First-principles data

We ran scalar-relativistic r2SCAN on the Fe + Sb system (two neutral atoms in free space) (lowest electronic state found, interaction energy divided by the bare nuclear Coulomb repulsion) (remark: not checked against measurements) and found that its screening function at r = 0.3 Å is 0.131, its screening function at r = 0.35 Å is 0.103, its screening function at r = 0.4 Å is 0.0826, its screening function at r = 0.45 Å is 0.0671, its screening function at r = 0.5 Å is 0.0540 and its screening function at r = 0.6 Å is 0.0345.
We ran HSE06-D3(BJ)//r2SCAN+rVV10 on the reaction Hf(NMe2)4 → HfC8H24N4(H)* (in which the surface's O-H bond parts, with what it took from the surface in brackets; Hf(NMe2)4 = tetrakis(dimethylamido)hafnium) at a full inhibitor layer of hexamethyldisilazane (bound by SiMe3(NHSiMe3) + H* → SiC3H9* + SiC3H11N; 2.5 per nm²), less one molecule per cell, on a-HfO2 with a surface OH coverage of 6.7 per nm² (1.19 nm² supercell) (remark: not checked against measurements; one patch of a glass that a learned potential made) and found that its ETS − E(separated reactants) is -0.99 eV, its ETS − EIS, with the adsorbed state as initial state (IS) is 0.23 eV and its inhibitor-induced shift in transition-state energy (inhibited minus uninhibited surface, each at its best site) is 1.49 eV.
When gaseous Ru(allyl)2 is calculated with ωB97M(2)//PBE0-D3(BJ) (remark: a ground state's spin is unsure), the E(triplet) − E(singlet) is 31.1 kJ mol⁻¹.
We ran r2SCAN on an O atom (bonded to 2 In and 2 Ga at 1.87 to 2.28 Å) in amorphous InGaZnO_x (In/Ga/Zn molar ratio 2/2/1) (quenched sample no. 8, free of defects) (remark: such values missed their lab check; a learned potential made the glass) and found that its C_Q (e²qQ/h) of ¹⁷O is 2.54 MHz and its electric-field-gradient (EFG) asymmetry η is 0.54.
We ran r2SCAN on a Ga atom (bonded to 5 O; 3.88 Å from the defect) at an O vacancy (charge +2; the missing O was bonded to 2 Ga and 2 Zn; nearest metals Ga at 2.2 Å, Ga at 2.4 Å, Zn at 2.5 Å, Zn at 2.7 Å and Ga at 3.0 Å) in a-Ga-Zn-O (cation ratio Ga:Zn = 5:1) (remark: not checked against measurements; a learned potential made the glass; includes a lasting rearrangement of the glass; without the cell's charged background, about 0.2 eV higher per unit of positive charge; with the core hole its sign may differ) and found that its initial-state ΔBE(Ga 1s) vs. the Ga mean in the defect-free film is 0.16 eV and its change in the atom's initial-state Ga 1s binding energy on introducing the defect is 0.14 eV.
We ran HSE06 on r2SCAN geometries on slip by 1/3[1-100] on (0001) in InN [P63mc] (in the glide set, with 10×10²⁰ free holes per cm³) (remark: not checked against measurements; the cell has little or no gap) and found that its γus (normal relaxation only) is 1345 mJ/m² and its γ-surface energy at the full slip vector, atoms relaxed only perpendicular to the slip plane is 97.5 mJ/m².
We ran HSE06 on yttrium atom replacing tungsten next to a missing sulfur atom in a free-standing 2H-WS2 monolayer (remark: such sites, shapes and spins missed their lab check) and found that its M_tot (spin only, q = -2) is 1 μB, its nearest-neighbor distance of the Y atom (to S) in the -2 charge state is 2.60 Å and its QB(Y) at q = -2 is 1.72 e.
We ran HSE06 on r2SCAN geometries on an In atom (neighbours O at 2.13, 2.13, 2.14, 2.20, 2.23 and 2.27 Å; nearest metal Ga at 2.99 Å; 2.83 Å from the defect) at interstitial H (charge 0; as H on metal; nearest metals Ga at 2.2 Å, In at 2.8 Å, Ga at 2.8 Å, Ga at 3.0 Å and Ga at 3.1 Å) in amorphous In-Ga oxide (In:Ga = 1:5) (remark: a learned potential made the glass; the structure isn't a minimum in HSE06; this form is never the stable one in HSE06) and found that its atomic s spin population ρs in the PAW sphere is -0.002 electrons, its p spin population ρp inside the atom's PAW sphere is -0.002 electrons and its l = 2 spin population in the atom's PAW augmentation sphere is 0.000 electrons.
When the C(i) defect in hexagonal germanium dioxide (each chemical potential set to the energy per atom of the pure element) is calculated with r2SCAN with HSE06 band edges (remark: a lower state may be missing; not checked against measurements), the defect formation energy at mid-gap is 3.21 eV and the most stable charge state with the Fermi level at midgap is 0.00 e.
When an N atom (bonded to 2 Al at 1.89 to 1.92 Å and 2 Ga at 1.94 to 1.96 Å; 1.9 Å from the defect's centre; 1.3 Å into the Al0.25Ga0.75N from the interface at the metal face (0001) of Al0.25Ga0.75N) at an Al dangling bond (backed by three N) (charge 0; spin moment 1 μB; 0.7 Å into the Al0.25Ga0.75N from the interface at the metal face (0001) of Al0.25Ga0.75N) in a stack of Si3N4/Al0.25Ga0.75N (polar faces) is calculated with r2SCAN ΔSCF on HSE06 geometries (remark: atoms' shifts narrowly missed their lab check; one small model of the interface; the mean of any spin-split line), the N 1s core-level shift (CLS) from the mean binding energy inside the Al0.25Ga0.75N in the absence of the defect is -0.17 eV.
We ran r2SCAN on substitutional Al on Ru sites at the RuAl(110)/TaN(0001) interface (WC-type TaN, Ta-terminated) (single antisite per 1.51 nm², domain-matched 6:10 in surface cells, rotated 24.7°, residual strain of 1.6% and -0.5% in the TaN) (remark: this method missed its lab check; an idealized interface, with no sites tried inside the TaN; the host has moments that may be an artifact; the conductor would break within itself first) and found that its Rice–Wang ΔW_sep per antisite atom, antisite on the RuAl fracture surface (negative = embrittling) is -1.25 eV and its change in the work of separation per unit area, antisite atom on the RuAl fracture surface is -0.13 J m⁻².
We ran r2SCAN molecular dynamics on one impact of a neutral 5 eV H atom on bare Mo(110) (incident along the normal, aimed at a point 0.1 Å from the highest Mo atom, on a line that passes 0.10 Å from Mo at the top and 1.47 Å from Mo 2.1 Å below the top, slab at 0 K, depths below the host's highest atom, negative above it) (remark: one trajectory, not a mean; leaves out the loss to the electrons, which may be larger) and found that its E_kin of the slab at 10.5 fs is 0.21 eV and its E_kin of the slab at 56 fs is 0.05 eV.
We ran HSE06 + Boltzmann transport with a constant mean free path on orthorhombic TiNiSi [Pnma] (r2SCAN structure, axes b < a < c) (remark: the same calculation in r2SCAN missed its lab check) and found that its low-field Hall coefficient R0 for H ∥ a at T = 295 K is -172 ×10⁻¹⁰ m³/C, its normal Hall coefficient at 295 K (low field along b, negative for n-type conduction) is 69.9 ×10⁻¹⁰ m³/C, its 295 K low-field ordinary Hall coefficient (B along c, electrons negative, holes positive) is 55.4 ×10⁻¹⁰ m³/C and its orientationally averaged weak-field ordinary Hall coefficient at 295 K is -15.5 ×10⁻¹⁰ m³/C.
When the gas-phase dissociative electron attachment e⁻ + TiF4(SMe2) → TiF4⁻ + Me2S is calculated with ωB97M-V//ωB97X-D3(BJ) (remark: not checked against measurements), the 0 K thermochemical threshold energy is -1.24 eV.
When the Sn(Mg) defect in MgO (magnesium oxide) [Fm-3m, no. 225] (charge 0, atom: Sn with 6 O at 2.30 to 2.31 Å, part of the defect) is calculated with r2SCAN ΔSCF (remark: such values missed their lab check, which had only other elements), the ΔEB(Sn 3d) relative to Sn_Mg (q = +2) is -2.76 eV, the initial-state contribution to the Sn 3d core-level shift relative to substitutional Sn on the Mg site in charge state +2 is -2.38 eV and the Sn 3d XPS shift due to final-state effects (referenced to tin substituting for magnesium in the +2 charge state) is -0.38 eV.
When the reaction [C5H7O2]* + Mo(cht)(CO)3 → [C5H7O2]Mo(cht)(CO)2* + CO (Mo(cht)(CO)3 = tricarbonyl(cycloheptatriene)molybdenum) at a full inhibitor layer of acetylacetone (enol) (bound by Hacac → C5H7O2* + ½ H2; 2.7 per nm²) on clean W(110) surface (A = 1.48 nm², P = 10 Pa) is calculated with transition-state theory on r2SCAN+rVV10 (remark: not checked against measurements; a spectator ligand has slipped on or left its metal; from a constrained structure, not a true saddle; the product can fall back, so it assumes a further step that takes 1 s; with estimated vibrations), the base-10 logarithm of the per-site net rate in s⁻¹ at 150 °C, assuming no competing reactions is -24.8, the base-10 logarithm of the per-site net rate in s⁻¹ at 250 °C, assuming no competing reactions is -20.7 and the base-10 logarithm of the per-site net rate in s⁻¹ at 350 °C, assuming no competing reactions is -17.8.